Computed values

Compound & Case & Theory & Remark & Mo 3d5/2 core-level binding energy (CLBE, Fermi-level reference, aligned to one measured peak) [eV] & Molybdenum 3d5/2 core-electron binding energy shift (ΔCEBE) from the same level in the substrate [eV] \\
\hline
bare Mo(110) & surface Mo atom (bonded to 10 Mo, and to 2 C and Ru of the adsorbate; 0.1 Å below the adsorbate-free surface's top heavy atom) beside the adsorbed product of the step Ru(dmbd)(CO)3 → Ru(dmbd)(CO)2* + CO* (dmbd = 2,3-dimethylbutadiene), coverage 0.89 per nm² & PBEsol ΔSCF on r2SCAN+rVV10 geometries & its lab check passed, but had no case like this; the product may have lower forms & 227.46 & -0.44 \\